{"compound": "TlGaSSe", "system": "neutral Se vacancy in a sheet, 36-atom cell, from the pure elements", "method": "SCAN", "remark": "doubtful: it includes the strain energy of another functional's geometry", "ΔEf [eV]": 0.93}
{"compound": "zircon-type BNbO4", "system": "V_Nb^{0}, 36-atom cell, from the pure elements", "method": "DFT-PBE", "ΔEf [eV]": 16.67}
{"compound": "Mo2W2S7Se", "space_group": "Pm, No. 6", "system": "W_Mo^{0} (next to 5 S and 1 Se), 24-atom cell", "method": "PBE+D3(BJ)", "average outward displacement of the defect's nearest neighbors [Å]": 0.002, "maximum host-atom displacement Δr_max [Å]": 0.006}
{"compound": "GaInAsSb", "space_group": "R3m, No. 160", "method": "DFT-PBE", "ΔHf [eV atom⁻¹]": -0.22}
{"compound": "GeSi4", "space_group": "C2", "method": "DFT-PBEsol", "ΔHf [eV atom⁻¹]": 0.01}
{"compound": "HfNbSeSTe2", "system": "Cl substituting for Se in a sheet, 1 in 6", "method": "DFT-PBEsol", "electron work function [eV]": 4.84}
{"compound": "SnGeBi4Te8", "space_group": "Cm", "system": "sheet, 1 layer", "method": "PBE+D3", "remark": "doubtful", "electron affinity χ [eV]": 4.74}
{"compound": "Mo3Se5S", "space_group": "Cm, No. 8", "method": "PBE+D3(BJ)", "mass density [g/cc]": 6.839, "average nearest-neighbour interatomic distance [Å]": 2.470, "lattice constant a [Å]": 5.647, "b-axis lattice constant [Å]": 9.780, "unit-cell parameter c [Å]": 6.558, "β (conventional cell) [°]": 106.6}
{"compound": "Ni2Ti2GeSi(1 0 0) surface", "space_group": "Pmn2_1, No. 31", "system": "3.6 Å film", "method": "DFT-PBE", "electron affinity χ [eV]": 4.06}
{"compound": "perovskite yttrium orthoscandate", "method": "DFT-PBEsol", "cell volume per atom [Å³/atom]": 12.1}
{"compound": "BiSnSbTe4", "space_group": "R3m, No. 160", "system": "2D sheet, 2 layers", "method": "rev-vdW-DF2", "average nearest-neighbour interatomic distance [Å]": 3.095, "out-of-plane distance between the outermost atoms [Å]": 25.17, "mean interlayer d-spacing [Å]": 13.97}
{"compound": "Zn5S4Te", "space_group": "I-4m2", "system": "(100) surface, 7.8 Å film", "method": "DFT (LDA)", "remark": "doubtful: it includes the strain energy of another functional's geometry", "E_surf [J/m2]": 0.54}
{"compound": "Re3MoO12", "space_group": "Cmmm", "system": "H substituting for O (site 5 of 7), 8.33% H", "method": "DFT (LDA)", "lattice constant a [Å]": 7.505, "b-axis lattice constant [Å]": 15.01, "unit-cell parameter c [Å]": 3.751, "avg. dopant–NN distance (2 neighbors) [Å]": 1.875, "volumetric strain based on volume per atom [%]": -0.170}
{"compound": "C16 Zr2Ni", "space_group": "I4/mcm", "system": "(101) surface, 4.1 Å film", "method": "DFT-r2SCAN", "electron work function [eV]": 3.57}
{"compound": "Al3InO6", "space_group": "R-3, No. 148", "system": "Al_i^{0}, 30-atom cell", "method": "DFT-PBE", "remark": "doubtful", "total spin moment per cell [μ_B]": 0.280, "largest local spin magnetic moment μ_spin [μ_B]": 0.244}
{"compound": "HfZr2N3", "space_group": "P-3m1", "system": "Na substituting for Hf, 25% Na", "method": "RPBE", "electronic DOS in a window of about ±0.4 eV centered on the Fermi energy [states/eV per atom]": 0.276}
{"compound": "Mo2SSe2Te", "space_group": "P3m1, No. 156", "system": "V_Mo^{0} (next to 3 Se and 3 Te), under +1.6% of biaxial strain in the (0001) plane, 24-atom cell", "method": "DFT (LDA)", "remark": "doubtful: the moment doesn't fit the electron count, so bands are partly filled on this k-mesh", "total spin moment per cell [μ_B]": 0.723, "largest local spin magnetic moment μ_spin [μ_B]": 0.062}
{"compound": "PtNiGe", "space_group": "I-4m2", "method": "DFT-PBEsol", "electronic DOS in a window of about ±0.2 eV centered on the Fermi energy [states/eV per atom]": 0.328, "mean carrier speed at the Fermi energy [10⁵ m/s]": 8.195}
{"compound": "Mo4SeTe7", "space_group": "P3m1, No. 156", "method": "DFT-HSE06", "calculated widest gap in the density of states around EF [eV]": 0.817, "calculated ε(lowest unoccupied) − ε(highest occupied) [eV]": 0.817}
{"compound": "TaTiN2(10-10) surface", "space_group": "P-3m1, No. 164", "system": "10.2 Å film", "method": "DFT-PBE", "electron work function [eV]": 4.07}
{"compound": "BiNa3O4", "space_group": "Cmmm, No. 65", "system": "N_O (6-fold site), under -0.8% of biaxial strain in the (001) plane (on the ordered crystal's own axes), 25% N", "method": "r2SCAN+D3(BJ)", "total spin moment per cell [μ_B]": 1, "largest local spin magnetic moment μ_spin [μ_B]": 0.600}
{"compound": "ZrSnS2Se2", "system": "neutral S-on-Se antisite in a sheet, 36-atom cell, from the pure elements", "method": "DFT-PBEsol", "remark": "doubtful: it includes the strain energy of another functional's geometry", "ΔEf [eV]": -0.20}
{"compound": "Al2Ga3InN6", "space_group": "P3m1, No. 156", "system": "Al_Ga^{0} (site 1 of 3), 36-atom cell", "method": "DFT-PBE", "calculated widest gap in the density of states around EF [eV]": 1.034, "calculated ε(lowest unoccupied) − ε(highest occupied) [eV]": 1.034}
{"compound": "Pb5Se2Te3(0 1 0) surface", "space_group": "C2/m, No. 12", "system": "12.6 Å film", "method": "DFT-r2SCAN", "calculated min. direct gap [eV]": 1.190}